Calculations on the reaction O-H* + HfCp2Me2 → O-Hf(C5H5)Me2* + CpH (HfCp2Me2 = bis(cyclopentadienyl)dimethylhafnium) on methylated a-SiO$_2$ (SiOCH model) with 2.8 Si-CH$_3$ and 1.4 OH per nm² (1.45 nm² supercell, gas pressure 10 Pa) with transition-state theory on rev-vdW-DF2//r2SCAN+rVV10 (remark: this method missed its lab check on sticking probabilities; one patch of a glass that a learned potential made; the slab may have a lower form; with estimated vibrations) yield a common logarithm of the forward reaction rate coefficient (per second, from the adsorbed state) at 250 °C of 0.6.